MgTi₅N₆(0 1 0) [#12] (4.5 Å film) was studied in HSE06 (remark: doubtful: it includes the strain energy of another functional's geometry), where its specific surface energy equals 3.62 J/m^2.